Compound  Space group  Case  Theory  Result
RbAlGeSiO6  I41/a  -  DFT-r2SCAN  volumetric mass density 3.22 g/cc; E_coh 5.64 eV/atom
Zn2Ru5Te12  Pmn21  -  r²SCAN+rVV10  volumetric mass density 8.00 g/cc; energy relative to competing phases 37 meV atom⁻¹; E_coh 3.92 eV/atom
TaNi2B2  I4/mmm  -  DFT-r2SCAN  volumetric mass density 11.09 g/cc; energy relative to competing phases 20 meV atom⁻¹; E_coh 6.48 eV/atom; total DOS at the Fermi energy 0.41 per eV per atom
CsI2Cl5  P21  -  r²SCAN+rVV10  volumetric mass density 3.44 g/cc; E_coh 2.14 eV/atom
MgBe3  Pm-3m  -  DFT-PBEsol  volumetric mass density 1.89 g/cc; energy relative to competing phases 445 meV atom⁻¹; total DOS at the Fermi energy 0.27 per eV per atom
Ta4MoSe10  P-3m1  -  rev-vdW-DF2  volumetric mass density 8.34 g/cc; energy relative to competing phases 50 meV atom⁻¹; total DOS at the Fermi energy 0.70 per eV per atom
Rb4Mg3Hg3Te8  C2  -  r²SCAN+rVV10  volumetric mass density 5.24 g/cc; energy relative to competing phases 7 meV atom⁻¹; E_coh 2.61 eV/atom
Sc4O3  I4/mmm  ISPIN = 1  DFT-r2SCAN  volumetric mass density 4.22 g/cc; total DOS at the Fermi energy 0.634 per eV per atom